Simulation summary

Formula	Space group	Case	Theory	Work function φ [eV]
(110)-oriented Hf$_3$ZrC$_4$ surface	#123	9.2 Å film	PBEsol	4.07
(100)-oriented Ca$_3$Ir$_2$B surface	#15	9.0 Å film	r2SCAN	3.09
HfAuAg	-	slab model of the (110) surface, about 8 Å thick, with Cu for the outermost Ag	r2SCAN	4.33
(10$\bar{1}$0)-oriented TiPdIn surface	#194	12.0 Å film	r2SCAN	4.79
BaRuIrAs2	-	(100) film, about 8 Å thick, with Cu for the outermost Ru	LDA	3.44
BaRhCu$_2$	-	slab model of the (11$\bar{2}$0) surface, about 8 Å thick (on the ordered crystal's own axes)	HSE06	3.16
(100)-oriented Sr$_2$Cu$_2$Zn surface	#71	8.5 Å film	r2SCAN	2.57
Rh3Cu4	I4/mmm	(110) surface, 5.7 Å film	r2SCAN	4.86